Computed values

| Formula | Case | Functional | Remark | Molybdenum 3d5/2 electron binding energy below the Fermi level after calibration against a single experimental peak [eV] | Molybdenum 3d5/2 core-electron binding energy shift (ΔCEBE) from the same level in the substrate [eV] |
|---|---|---|---|---|---|
| bare Mo(110) surface | surface Mo atom (bonded to 10 Mo, and to Cl and Si of the adsorbate; 0.2 Å above the adsorbate-free surface's top heavy atom; one of 2 alike) beside reacted SiCl4 (split into ClSi (on Mo) and 3 × Cl (on Mo)), coverage 0.89 per nm² | RPBE ΔSCF on r2SCAN+rVV10 geometries | its lab check passed, but had no case like this; other products may be lower | 227.79 | -0.10 |